Computed values

When KMgP (space group P4/nmm) is calculated with r²SCAN+rVV10, the mean atomic volume is 24.6 Å3/atom.